First-principles data

DD-r²SCAN run on HfO2 (hafnium oxide) in Pca21, Ta substitutional on Hf, spin magnetic moments of 0 and 1 μB in charge states -3 and -4, respectively (remark: such barriers missed their lab check, and real ones can be far lower) finished: classical electron trapping barrier from configuration-coordinate potential energy curves, defect charge -3 before capture = 0.00 eV, Marcus-theory energy barrier to electron capture, initial charge -3 = 0.01 eV